a single H adatom on monolayer 1T-ZrS2 | rev-vdW-DF2 (remark: not checked against measurements) | E$_{ads}$ (vs. isolated atom, negative = bound): -1.761 eV
wet-chemical scission of the organosilicate low-k model compound Si(CH$_3$)$_2$(OH)–OSiH$_3$ at its Si–O bond by HF combined with HCl in aqueous medium, 3 extra explicit H2O, [preassociated etchant] = 1 M, associative mechanism | ωB97M-V/SMD//B3LYP-D4 (remark: this method missed its lab check) | in vacuo electronic energy contribution to the free energy of activation at 25 °C: -10.4 kJ/mol | implicit-solvent correction to the activation free energy at 25 °C: 8.7 kJ/mol | zero-point energy contribution to the Gibbs free energy of activation at 25 °C: 9.8 kJ/mol | thermal enthalpy component of the free energy barrier at 25 °C: 3.2 kJ/mol | contribution of the entropy of activation to ΔG‡ at 25 °C (−TΔS‡): 47.9 kJ/mol
Si dangling bond (backed by three O) with added O near the interface of SiO2 on Si(110), 4.3 Å into the a-SiO$_2$ from interface 2 | HSE (remark: one site in one model) | total spin moment in charge state -1: 0.00 Bohr magnetons | shortest bond length of the O atom, to Si, charge state -1: 1.528 Å | net atomic charge on the O atom from IAO population analysis, charge state -1: -1.04 e
reactant adduct in the vapor-phase ligand-exchange step TaH$_2$Br$_3$ + BH$_3$ → TaH$_3$Br$_2$ + BH$_2$Br, in the singlet electronic state | PBE0-D3(BJ)//ωB97X-D3(BJ) (remark: not checked against measurements) | H$_{rel}$ (298 K, separated reactants as zero): -178.6 kJ/mol
initial complex formed between MoCl$_4$ and CH$_3$SH in the gas phase before protolytic cleavage to Mo(CH$_3$S)Cl$_3$ and HCl, multiplicity = 3 | ωB97M-V//ωB97X-D3(BJ) (remark: not checked against measurements) | H$_{rel}$ (298 K, separated reactants as zero): -72.2 kJ/mol
(110)-oriented molybdenum with 10.7 × 10¹⁴ fluorine atoms/cm² added to its bare surface, recoil ejection of F from the surface, single trajectory, topmost F bonded to 2 Mo atoms of the slab and given 5.576 eV of kinetic energy along the outward normal, 0.84 nm² supercell, T = 0 K | r²SCAN molecular dynamics | normal kinetic energy of the F atom at 7.44 fs: 4.34 eV | normal kinetic energy of the F atom at 16.38 fs: 2.72 eV | normal kinetic energy of the F atom at 25.77 fs: 1.72 eV | normal kinetic energy of the F atom at 40.13 fs: 1.08 eV | normal kinetic energy of the F atom at 57.38 fs: 0.91 eV
c-silicon, In$_{Si}$-C$_{i}$, N↑ − N↓ equivalent to 1 μB at q = 0 and 0 μB at q = -1 | r²SCAN + one-dimensional multiphonon theory with HSE06 coupling (remark: from an extrapolated curve; other routes probably dominate; such values missed their lab check badly, and real capture can be far faster) | direct MPE hole capture cross section at 300 K (initial charge -1): 2.1e-18 cm²
AlAs (space group F-43m), C on As's site at the Al core of the 90° Shockley partial, Burgers vector 1/6⟨112⟩, line along ⟨110⟩, glide plane (111), core structure: glide set, with the double-period reconstruction, one defect per 16.1 Å of line | HSE06 on r²SCAN geometries (remark: the same calculation in r2SCAN missed its lab check in Si; includes the potential of a charged line, which depends on the cell) | dislocation binding energy for a Fermi level 0.94 eV above the valence band maximum, positive if attractive: 0.96 eV | dislocation binding energy for a Fermi level 1.68 eV above the valence band maximum, positive if attractive: 0.05 eV
intermediate in the aqueous cleavage of the Si-N bond of Si(OH)3-NHSiH3 (a cluster model of silicon nitride) by acid hydrolysis with H3O⁺, 6 further explicit waters, etchant at 1 mol/L, associative path; at this point: adduct | ωB97M-V/SMD//B3LYP-D4 | Si-N WBO (bond to leaving group): 0.43 | IAO atomic charge at the Si centre: 1.86 e | leaving N atom charge (IAO): -0.94 e
Cl-adsorbed AlN(10$\bar{1}$0) (θ = 2.2 Cl/nm², initially adsorbate-free surface), reaction HCl(g) → Cl(surface) + 1/2 H2(g), 0.93 nm² slab cell | RPBE//r²SCAN+rVV10 (remark: not checked against measurements) | average reaction energy from zero to this coverage: -0.62 eV
initially adsorbate-free monoclinic ZrO$_2$(001) (restructured, HCl uptake of 0.9 molecules nm⁻²), 1.07 nm² slab cell | r²SCAN+rVV10 (remark: from a provisional projection) | mean ICOHP per H–O bond, added H with 1 O neighbours: -9.31 eV | mean H-O bond order (ICOBI) for added H bonded to 1 O: 0.79
interstitial Zn in amorphous Cu$_{50}$Zr$_{50}$, starting positions at the largest voids, after relaxation, mean over sites | RPBE on r²SCAN geometries (remark: not checked against measurements; a learned potential made the glass; other atoms move most in some hops) | solution energy at the easiest hop's saddle against bulk Zn: 0.65 eV
SiH$_3$Cl coadsorbed with a pre-existing acetylacetonate adlayer (1.9 acac per nm²) on a Ni/Si-terminated NiSi(111) slab, 1.54 nm² cell, acac: acetylacetonate | rev-vdW-DF2 (remark: this method missed its lab check on clean surfaces) | adsorption energy E$_{ads}$ (negative = bound): -0.46 eV
reaction AlH(dmap)* → Al(dmap)* + H* on Al-terminated Ni2Al3(10-11), dmap: 1-dimethylamino-2-propoxide | harmonic transition-state theory on optB88-vdW//rev-vdW-DF2 (remark: the same calculation in rev-vdW-DF2 missed its lab check on barriers) | base-10 logarithm of the forward reaction rate constant in s⁻¹ at 200 °C: 8.4 | base-10 logarithm of the forward reaction rate constant in s⁻¹ at 300 °C: 9.2 | base-10 logarithm of the forward reaction rate constant in s⁻¹ at 400 °C: 9.8 | common logarithm of the rate constant of the back reaction in s⁻¹ per site, at 300 °C and unit coverages: 8.5
Ge(111):H with one H per top Ge, etch step (*Ge)GeF3 + F(g) → *Ge• + GeF4(g) (F• breaking the last Ge-Ge back bond), 1.25 nm² slab cell | HSE06-D3(BJ)//r²SCAN+rVV10 (remark: this method missed its lab check on barriers; a barrierless path may exist; a lower path may exist; any barrier to the etchant's arrival is left out; its electronic state is in doubt; no saddle was found; semilocal DFT tends to lower or remove radicals' barriers) | activation barrier relative to the initial state: 0.76 eV
reaction HI* + O* → OH* + I* on Co/Si-terminated CoSi$_2$(110) | RPBE//rev-vdW-DF2 (remark: not checked against measurements) | ΔE$_{rxn}$ (species adsorbed separately): -0.55 eV